Simulation summary

compound  symmetry  case  method  remark  result
tantalum disilicide  P6<sub>2</sub>22, #180  interstitial Au (Au<sub>i</sub>) diffusion  r²SCAN  not checked against measurements  migration barrier (along [100]) 1.23 eV; migration barrier (in all three dimensions) 1.24 eV; solution energy at the highest saddle (against bulk Au) 5.95 eV
cobalt disilicide  Fm-3m, #225  interstitial Ti (Ti<sub>i</sub>) diffusion  RPBE on r2SCAN geometries  not checked against measurements  migration barrier (in all three dimensions) 2.94 eV; solution energy at the highest saddle (against bulk Ti) 1.89 eV
zinc blende SiGe  F-43m, #216  interstitial Li (Li<sub>i</sub>) diffusion, an ordered alloy, path: the lowest for long-range travel, charge +1  r²SCAN  not checked against measurements  migration barrier 0.57 eV
titanium  P6<sub>3</sub>/mmc, #194  vacancy-mediated Mo diffusion, substitutional on the Ti site, paired with V_Ti  PBEsol on r2SCAN geometries  not checked against measurements; a lower path may be missing  migration barrier (in all three dimensions) 0.36 eV; top of the highest hop in which the guest moves (above the lowest guest-vacancy pair) 0.38 eV
single Zr vacancy at the mixed Si/Zr-terminated ZrSi(001) surface (CrB type)  -  unreconstructed surface  r²SCAN  this method missed its lab check on pure metals' adatoms; uses lower magnetic states in which it wasn't relaxed; this ideal face wouldn't be stable in equilibrium  migration barrier (along [100]) 2.31 eV; activation energy of diffusion, formation plus migration (along [100], stoichiometric crystal at 300 °C) 2.95 eV
tungsten disilicide  I4/mmm, #139  interstitial Ag (Ag<sub>i</sub>) diffusion  RPBE on r2SCAN geometries  not checked against measurements  migration barrier (within the (001) plane) 2.57 eV; upper bound on the migration barrier (in all three dimensions) 3.15 eV
the Al vacancy on Al/Rh-terminated CsCl-type RhAl(211)  -  ideal cut  r²SCAN  this method missed its lab check on pure metals' adatoms; this ideal face wouldn't be stable in equilibrium  migration barrier (along [01-1]) 1.66 eV; activation energy of diffusion, formation plus migration (along [01-1], stoichiometric crystal at 300 °C) 2.89 eV; migration barrier (across [01-1]) 2.91 eV; activation energy of diffusion, formation plus migration (across [01-1], stoichiometric crystal at 300 °C) 4.14 eV
Ti5Si3  P63/mcm  Mo migration by the interstitial mechanism  RPBE on r2SCAN geometries  not checked against measurements; a lower, disordered structure isn't counted; a lower path may be missing  migration barrier (along [001]) 0.60 eV; solution energy at the highest saddle (against bulk Mo) 3.15 eV; migration barrier as a true interstitial, never resting on a host atom's site 0.37 eV
body-centered cubic molybdenum  -  diffusion of the Si<sub>Mo</sub>-V<sub>Mo</sub> complex, path: the lowest for long-range travel  PBEsol  -  migration barrier 1.30 eV
tantalum monocarbide  Fm-3m, #225  interstitial Zn (Zn<sub>i</sub>) diffusion  RPBE on r2SCAN geometries  not checked against measurements  migration barrier (in all three dimensions) 2.10 eV; solution energy at the highest saddle (against bulk Zn) 10.30 eV
Ru adatom on the Al-terminated (111) surface of CsCl-type RuAl  -  ideal bulk truncation, energetically most favorable termination  RPBE  the same calculation in r2SCAN missed its lab check on pure metals' adatoms; this ideal face wouldn't be stable in equilibrium; uses lower magnetic states in which it wasn't relaxed  migration barrier 1.17 eV; activation energy of diffusion, formation plus migration (stoichiometric crystal at 300 °C) 1.41 eV
titanium disilicide  Fddd, #70  interstitial Ag (Ag<sub>i</sub>) diffusion, lattice parameters a < b < c  r²SCAN  not checked against measurements  migration barrier (along [110]) 0.57 eV; migration barrier (in all three dimensions) 0.70 eV; solution energy at the highest saddle (against bulk Ag) 4.79 eV
molybdenum phosphide  P-6m2, #187  vacancy-mediated Cu diffusion, substitutional on the Mo site, paired with V_Mo  PBEsol on r2SCAN geometries  not checked against measurements; a structure wasn't relaxed in its final electronic state; a saddle isn't fully relaxed; activation energies built on it missed their lab check  migration barrier (within the (001) plane) 3.91 eV; upper bound on the migration barrier (in all three dimensions) 4.90 eV; top of the highest hop in which the guest moves (above the lowest guest-vacancy pair) 0.31 eV
ZrAl  Cmcm, #63  Al_Zr–V_Zr defect complex  r²SCAN  this method missed its lab check on diffusion in compounds; its lowest form is Al vacancy plus 2 × Al on Zr's site; a lower path may exist; uses lower magnetic states in which it wasn't relaxed  migration barrier (along b) 2.15 eV; activation energy of diffusion, formation plus migration (along b, stoichiometric crystal at 300 °C) 6.15 eV; saddle-point energy relative to the unreconstructed defect (along b) 2.04 eV
the Cu vacancy on Al/Cu-terminated D513 Cu2Al3(11-20)  -  ideal cut  r²SCAN  this method missed its lab check on pure metals' adatoms; this ideal face wouldn't be stable in equilibrium  migration barrier (along [001]) 1.28 eV; activation energy of diffusion, formation plus migration (along [001], stoichiometric crystal at 300 °C) 1.76 eV; migration barrier (across [001]) 1.30 eV; activation energy of diffusion, formation plus migration (across [001], stoichiometric crystal at 300 °C) 1.78 eV
baddeleyite-type hafnia  -  interstitial Mn (Mn<sub>i</sub>) diffusion, path: the lowest for long-range travel along one line, charge +2  r²SCAN  a change of spin could lower the barrier; not checked against measurements  migration barrier 3.37 eV; migration volume (positive if pressure raises the barrier) 8.9 Å³
the Si adatom on Si-terminated B20 RhSi(110)  -  ideal cut, lowest-energy termination  RPBE  the same calculation in r2SCAN missed its lab check on pure metals' adatoms  migration barrier (along [001]) 0.71 eV; activation energy of diffusion, formation plus migration (along [001], stoichiometric crystal at 300 °C) 1.36 eV; migration barrier (across [001]) 0.82 eV; activation energy of diffusion, formation plus migration (across [001], stoichiometric crystal at 300 °C) 1.47 eV
adatom of aluminum on the Al–Ru-terminated (110) facet of Ru<sub>2</sub>Al<sub>3</sub> in the Os<sub>2</sub>Al<sub>3</sub> structure  -  unreconstructed surface  PBEsol  the same calculation in r2SCAN missed its lab check on pure metals' adatoms; a lower path may exist; this ideal face wouldn't be stable in equilibrium; uses lower magnetic states in which it wasn't relaxed  migration barrier (across [-110]) 2.45 eV
CuAl2  I4/mcm  Ti migration by the vacancy mechanism, on Al's site, paired with a vacancy of Al  r²SCAN  not checked against measurements; activation energies built on it missed their lab check  migration barrier (within the (110) plane) 1.45 eV; upper bound on the migration barrier (in all three dimensions) 2.64 eV; top of the highest hop in which the guest moves (above the lowest guest-vacancy pair) 1.45 eV
diffusion of the Si self-interstitial along the Σ5 (310)[001] symmetric tilt grain boundary in fluorite NiSi2  -  -  PBEsol  not checked against measurements; the defect's lowest form includes an antisite, and might come apart  migration barrier (along [001]) 0.91 eV
diffusion of the Si vacancy along the coincidence interface of tetragonal MoSi2(110) with β-Si3N4(0001)  -  coincidence-site match of 3:1 surface cells, θ = 29.9°, Si<sub>3</sub>N<sub>4</sub> strain 3.1%, 2.8%  PBEsol  the same calculation in r2SCAN missed its lab check; an idealized interface  migration barrier (along [-111]) 1.05 eV; migration barrier (in the plane, perpendicular to [-111]) 1.05 eV; migration barrier in the easiest direction minus the bulk's 0.47 eV; migration barrier in the easiest direction minus the bulk's, plus the segregation energy -0.02 eV
molybdenum disilicide  I4/mmm, #139  vacancy-mediated Li diffusion, substitutional on the Si site, paired with V_Si  r²SCAN  not checked against measurements; activation energies built on it missed their lab check  migration barrier (within the (001) plane) 0.45 eV; upper bound on the migration barrier (in all three dimensions) 1.89 eV; top of the highest hop in which the guest moves (above the lowest guest-vacancy pair) 0.05 eV
diffusion of the Co vacancy along the coincidence interface of Si-terminated CoSi2(111) with Ti(0001)  -  7:12 surface unit cells, twist angle 10.9°, in-plane strain in Ti of -2.2% and -2.2%  PBEsol  the same calculation in r2SCAN missed its lab check; an idealized interface; may depend on the cell's width; metastable, as the host can rebuild around the defect; not relaxed in its magnetic state; the interface was relaxed in a higher electronic state  migration barrier (along [-101]) 2.59 eV; migration barrier (along [1-21]) 2.59 eV; migration barrier in the easiest direction minus the bulk's 0.03 eV; migration barrier in the easiest direction minus the bulk's, plus the segregation energy -0.28 eV
Mo2N  I41/amd  Si migration by the vacancy mechanism, on Mo's site, paired with a vacancy of Mo  RPBE on r2SCAN geometries  not checked against measurements; the host's order may not be its lowest; the perfect host can distort, which makes this less sure; the ideal crystal is unstable in this method; activation energies built on it missed their lab check  migration barrier (in all three dimensions) 2.28 eV; top of the highest hop in which the guest moves (above the lowest guest-vacancy pair) 2.08 eV
2H-aluminum nitride  -  interstitial Au (Au<sub>i</sub>) diffusion, path: the lowest for long-range travel within one plane, charge +1  HSE06  not checked against measurements  migration barrier 1.22 eV; migration volume (positive if pressure raises the barrier) 1.9 Å³; slope of the migration barrier with tensile biaxial strain in the (001) plane -82 meV/%; slope of the migration barrier with tensile strain under uniaxial stress along [100] (minimum over orientations) -34 meV/%; slope of the migration barrier with tensile strain under uniaxial stress along [100] (maximum over orientations) -18 meV/%
self-adatom on the (311) surface of face-centered cubic copper  -  unreconstructed surface  r²SCAN  this method missed its lab check  migration barrier (along [0-11]) 0.35 eV; activation energy of diffusion, formation plus migration (along [0-11]) 0.58 eV; migration barrier (across [0-11]) 0.97 eV; activation energy of diffusion, formation plus migration (across [0-11]) 1.20 eV
rutile stannic oxide  -  interstitial In (In<sub>i</sub>) diffusion, path: the lowest for long-range travel along one line, charge +3  HSE06  not checked against measurements  migration barrier 0.37 eV
V_Rh at the fcc Rh(210) surface  -  ideal unreconstructed surface, larger cell, N<sub>sites</sub> = 180  RPBE  the same calculation in r2SCAN missed its lab check on pure metals' adatoms; this ideal face wouldn't be stable in equilibrium  migration barrier (along [001]) 1.01 eV; migration barrier (across [001]) 1.01 eV
the Al vacancy on Al/Sc-terminated L12 Al3Sc(111)  -  ideal cut  PBEsol  the same calculation in r2SCAN missed its lab check on pure metals' adatoms  migration barrier 1.21 eV; activation energy of diffusion, formation plus migration (stoichiometric crystal at 300 °C) 2.28 eV
Ti2CN  I41/amd  Ru migration by the interstitial mechanism, an ordered alloy  PBEsol on r2SCAN geometries  not checked against measurements  migration barrier (along [100]) 0.80 eV; migration barrier (in all three dimensions) 0.99 eV; solution energy at the highest saddle (against bulk Ru) 9.71 eV
diffusion of the pair of substitutional Fe and a vacancy on Ti sites in bulk rock-salt TiN  -  -  PBEsol  not checked against measurements  migration barrier 3.16 eV
Al<sub>4</sub>Ca  I4/mmm, #139  point defect V<sub>Ca</sub>  r²SCAN  this method missed its lab check on diffusion in compounds; a lower path may exist  migration barrier (in the basal plane) 2.95 eV; activation energy of diffusion, formation plus migration (in the basal plane, stoichiometric crystal at 300 °C) 3.59 eV